Simulation summary

r2SCAN+rVV10 predicts that atomic O adsorbed on fluorinated α-Al2O3(1-102), with 8.2 terminal F and 8.2 bridging F per nm² (coverage 0.82 per nm²) (remark: the gap nearly closes, so it's sensitive to the cell and method; the surface is metastable, as it has a lower form; a bond of the surface opens) has a minimum O-Al distance between adsorbate O and surface Al of 1.75 Å.